Computed values

* FePt2Mn (Cmmm): HSE06 D(E) averaged from about 0.4 eV below to about 0.4 eV above E_F 0.180 states/eV per atom, spin polarization near E_F 8.90 %, largest local spin magnetic moment μ_spin 4.358 μB
* AuO (C2/c), (001) surface, 10.2 Å film: r²SCAN average distance from each atom to its closest neighbor 1.984 Å, slab thickness d between the centres of the outermost atoms 8.959 Å, shortest nearest-neighbor distance 1.949 Å
* Na2Li2CaBi2 (R-3m): DSH calculated maximum gap around the Fermi energy 1.104 eV, calculated HOMO-LUMO energy gap ΔE_HL 1.104 eV
* Zn3GaAlN4 (Cc): HSE06 formation energy from the elements -0.33 eV/atom
* Cu2Ge3O8 (C2/m): MACE-MPA-0 (machine-learned potential) (remark: not the ground state) mean atomic volume 10.8 A^3/atom
* Cd5SeTe4 (I-4): PET-MAD-S 1.6 (machine-learned potential) formation energy from the elements -0.61 eV/atom
* Na3TeF (R-3m), Sb on the Te site, 1-in-7 replacement: r²SCAN net spin magnetisation per cell 0.999 μB, largest local spin magnetic moment μ_spin 0.270 μB
* Ti2VO6 (P42/mnm), neutral O vacancy (site 2 of 2), 36-atom cell, from the pure elements: OFR2 (remark: doubtful: it includes the strain energy of another functional's geometry) energy of formation 3.73 eV
* SrNiCu2(10-10) (R-3m), film thickness 5.9 Å: PBEsol (remark: doubtful) D(E) averaged from about 0.2 eV below to about 0.2 eV above E_F 0.698 states/eV per atom
* Zr3TiVN5(010) (Imm2), film thickness 8.9 Å: r²SCAN (remark: not the ground state) surface energy γ 1.49 J/m²
* CsAuSe3(001) (C2/c), film thickness 10.6 Å: HISS ionization energy 5.80 eV
* HfTi4Al2C3 (R-3m): SG4 D(E) averaged from about 0.4 eV below to about 0.4 eV above E_F 0.348 states/eV per atom